Simulation summary

HSE predicts that an As vacancy near the interface of HfO2 on Ga-terminated GaAs(001) (1.8 Å into the GaAs from interface 1, the upper cation-terminated (001) face of GaAs against HfO2, at a site bonded to 4 Ga) (remark: one site in one model; this method missed its lab check) has an isotropic Ga-69 hyperfine coupling of the atom with the most spin (charge state -2) of 1823.7 MHz.

HSE predicts that an As-vacancy defect close to the Al2O3-on-GaAs(001) interface (GaAs termination: Ga) (7.6 Å into the GaAs from interface 1, the upper cation-terminated (001) face of GaAs against Al2O3, at a site bonded to 4 Ga) (remark: one site in one model; this method missed its lab check) has an isotropic Ga-69 hyperfine coupling of the atom with the most spin (charge state 0) of 1890.6 MHz.